First-principles data

* rhombohedral BiAsSe2Te (R3m, rhombohedral), nanosheet, 2 layers: PBE+D3(BJ) electron effective mass 0.09 mₑ
* hexagonal Ga2AlB3N3As3 (P-62m, hexagonal): optB88-vdW electron effective mass 0.30 mₑ